Calculated properties

formula, symmetry, method, E_f [eV/atom]
Ba2SiS4, No. 62, r2SCAN meta-GGA, -1.89